{"compound": "Ni3Sn-type LaAl3", "space_group": "P63/mmc", "method": "DFT-r2SCAN", "net magnetization [μB/atom]": 0.0}
{"compound": "InGaS3", "space_group": "P-3m1", "method": "r2SCAN+rVV10", "net magnetization [μB/atom]": 0.0}